{"formula": "Ru(0001) with a quarter monolayer of atomic oxygen adsorbed at hcp hollows in a (2×2) arrangement", "case": "surface Ru atom (bonded to 9 Ru, and to O and C of the adsorbate; 1.2 Å below the adsorbate-free surface's top heavy atom; one of 2 alike) beside intact adsorbed CoCp(CO)2, 0.99 nm⁻² coverage", "xc": "r2SCAN+rVV10", "minimum Ru–Ru bond length [angstrom]": 2.55, "d_max(Ru–Ru) [angstrom]": 2.76, "Ru(surface)-O(adsorbate) bond distance [angstrom]": 2.17, "Ru(surface)-C(adsorbate) bond distance [angstrom]": 2.18}